Co substituting for Al at the Σ3 (112)[1-10] symmetric tilt grain boundary in CsCl-type RuAl, 4.59 solute atoms per nm² by DFT-LDA -> magnetic moment of the Co solute 1.20 μ_B